DFT results

Calculations on gadolinium vanadate (No. 141) (gap: HSE06, wavelength: 220, period: 100, width: 30, height: 150) with Meep, on r2SCAN+U with the gap of HSE06 yield a WGP extinction ratio at λ = 220 nm of 27.7 dB and an optical transmittance of the wire grid at a wavelength of 220 nm of 36 %.